{"formula": "LaCuS2", "sg": "P3m1", "case": "strained +2.25% in shear between [0001] and [1-100]", "xc": "HSE06", "calculated energy gap [eV]": 2.65}